First-principles data

bare monoclinic HfO2(001), surface O atom (bonded to 2 Hf, and to Zn of the adsorbate; level with the adsorbate-free surface's top heavy atom; one of 2 alike) beside intact adsorbed ZnEt2, coverage 0.95 per nm²
functional: r2SCAN+rVV10
remark: the surface is metastable, as it has a lower form
shortest O-Hf bond distance: 2.01 Å
largest bond length d(O–Hf): 2.12 Å
interatomic distance of the O-Zn bond (substrate to adsorbate): 2.05 Å